- α-cristobalite SiO2(101) surface with 4.9 single silanol groups per nm², band of the symmetric Hf-O stretch of O bonded to two Hf (mixed with the Hf-N stretch of N bonded to two C and Hf; Hf-O stretch of OH bonded to two Hf; one mode per cell) at the reacting site after the step Hf-O-H* + Hf(NMe2)4 → Hf-O-Hf(NMe2)3* + HNMe2 (earlier: HfCl4 binds at O-H and loses Cl as HCl, then H2O replaces the grafted group's Cl with OH, releasing HCl (three times)), 1.6 nm² per periodic cell: rev-vdW-DF2 (remark: such values missed their lab check in r2SCAN+rVV10; the product may have lower forms) harmonic frequency 527 cm^-1